- HgZn₂S₂Te(100) slab (#44), 4.0 Å film: HISS+SOC (remark: doubtful: this k-mesh is coarse for a metal) E_vac − E_VBM 6.47 eV
- Ca₃Sn(101̄0) slab (#176), 12.4 Å film: r2SCAN meta-GGA work function 2.64 eV
- MgTiF6 (R-3), Zr substituting for Ti, 1 in 4: PET-OMat-S (machine-learned potential) ΔE_sub -1.72 eV
- FeRhNi₂(100) slab (#139), 3.6 Å film: DFT (PBEsol) work function 4.83 eV
- ordered WSe₁.₅Te₀.₅ (#25), neutral point defect V_W (site 4 of 4), 24-atom cell, from the pure elements: r2SCAN+rVV10 E_f 3.85 eV
- delta1-molybdenum mononitride, point defect Mg_Mo, 1 in 27: r2SCAN+D3(BJ)-ATM electronic density of states near the Fermi level (within about 0.4 eV) 0.513 states/eV per atom
- MnFe₃Co₃Pt (#99), point defect Cu_Mn, 1 in 4: DFT (PBEsol) (remark: not the ground state) unit-cell edge length a 3.570 Å, c 7.276 Å, average nearest-neighbor distance at the 12-coordinate dopant site 2.583 Å, ΔV/V (per-atom volumes) -0.093 %
- ZrGe₃S₂Se₆ (#1): PET-MAD-S 1.6 (machine-learned potential) (remark: doubtful: it includes the strain energy of another functional's geometry) alloy formation enthalpy from the P1̄ parent compounds Zr₂SSe₃ and Ge₂SSe₃ 59.52 meV/atom
- Na₂Li₂CaBi₂(112̄0) slab (#166), 12.3 Å film: DFT-LDA (remark: doubtful: it includes the strain energy of another functional's geometry) surface energy 0.52 J/m^2
- ordered Hf₀.₅Zr₁.₅S₃ (#12): DFT (PBEsol) heat of formation -1.73 eV atom⁻¹
- CsH (caesium hydride) (#187), neutral point defect V_H, 36-atom cell: DFT (PBEsol) theoretical largest gap near EF 1.717 eV, theoretical energy gap between occupied and unoccupied states 0.487 eV; vs measured: CsH (Fm-3m): band gap 4.4 eV (at zero pressure)
- Zr2CS MAX phase (P63/mmc), neutral Zr vacancy, 32-atom cell, from the pure elements: PET-OMat-S (machine-learned potential) E_f 4.19 eV
- LaIr4Ge6 (I-42m): DFT-LDA (remark: doubtful: it includes the strain energy of another functional's geometry) heat of formation -0.51 eV atom⁻¹
- Y₂Sc₂CSb₂ (#139), point defect Ge_Sb, 1 in 10: r2SCAN meta-GGA electronic density of states near the Fermi level (within about 0.4 eV) 0.690 states/eV per atom
- IrSnSe₄ (#12): r2SCAN+D3(BJ) heat of formation -0.39 eV atom⁻¹
- CaCo₅ (#191), point defect Ta_Ca, 1 in 6: DFT-LDA (remark: doubtful: it includes the strain energy of another functional's geometry) ΔE_sub -0.68 eV
- TaRuRhNi (#47), point defect Pt_Ru, 1 in 8: optB88-vdW (remark: doubtful: it includes the strain energy of another functional's geometry) ΔE_sub -0.88 eV
- CsMg₂Cd₂As₃ (#47), point defect Zn_Cd, 1 in 8: r2SCAN meta-GGA unit-cell edge length a 4.439 Å, b-axis length 4.498 Å, c 10.90 Å, average nearest-neighbor distance at the 4-coordinate dopant site 2.624 Å, ΔV/V (per-atom volumes) -1.144 %
- Ca₂Pt₃PdGe₄ (#115), neutral point defect Pd_Pt (4-fold site), 30-atom cell, from the pure elements: DFT (PBEsol) (remark: doubtful: it relaxed to a cell whose proportions differ from the given one's by over 8%) E_f 0.15 eV
- TiP₂S₆ (#146), nanosheet, 2 layers: r2SCAN meta-GGA electron affinity χ 5.04 eV
- ordered Ru₂Si₀.₇₅Ge₀.₂₅ (#6): BEEF-vdW electronic density of states near the Fermi level (within about 0.4 eV) 0.870 states/eV per atom, alloy formation enthalpy from the Pnma parent compounds Ru₂Si and Ru₂Ge 4.575 meV/atom
- BaMgSe₂O₈ (#148): HSE06 hybrid DFT average electron effective mass 0.50 mₑ
- AgGa₂AsSe₂ (#119): vdW-DF3-opt2 (remark: doubtful: it includes the strain energy of another functional's geometry) heat of formation -0.34 eV atom⁻¹
- Lu2Sc4Al2N (I4/mmm): HSE06 hybrid DFT volume 20.5 Å3/atom
- TiRh₃Au₅ (#44): PET-OMat-S (machine-learned potential) transverse elastic wave velocity in the polycrystal 1.791 km/s, Debye temperature ΘD from the average sound velocity 236.8 K
- La₈AsP₃Te₄ (#166), neutral point defect Pᵢ, 32-atom cell: r2SCAN meta-GGA greatest distance moved by any host atom 0.981 Å
- Ti₅Ru₄Al(101) slab (#123), 12.0 Å film: MACE-MPA-0 (machine-learned potential) surface energy 2.53 J/m^2
- Al₂SiTe(110) slab (#122), 14.7 Å film: HSE06 hybrid DFT theoretical minimum direct band gap 1.312 eV
- CaGa4 (I4/mmm), Na substituting for Ca, 1 in 9: BEEF-vdW (remark: doubtful: it includes the strain energy of another functional's geometry) ΔE_sub 1.04 eV
- ScAg₈ (#139): HSEsol electronic density of states near the Fermi level (within about 0.2 eV) 0.352 states/eV per atom
- Hf6PdGa2 (P-62m), (10-10) surface, 13.5 Å film: HSE06 hybrid DFT (remark: doubtful: it includes the strain energy of another functional's geometry) surface energy 2.07 J/m^2
- CaZr₄Zn₅(110) slab (#123), 9.5 Å film: MS-B86bl electronic density of states near the Fermi level (within about 0.2 eV) 0.819 states/eV per atom